| Compound | Space group | Theory | Maximum longitudinal piezoelectric stress coefficient [C/m2] | Maximum longitudinal piezoelectric strain coefficient [pC/N] | Maximum longitudinal piezoelectric voltage coefficient [mV m/N] | Maximum shear-mode piezoelectric charge coefficient [pC/N] | Hydrostatic piezoelectric charge coefficient [pC/N] | Maximum electromechanical coupling coefficient k_t² [%] |
|---|---|---|---|---|---|---|---|---|
| wurtzite BrLi | P6$_3$mc | DFT-r2SCAN | 0.29 | 16.3 | 328.7 | 22.1 | 0.3 | 5.6 |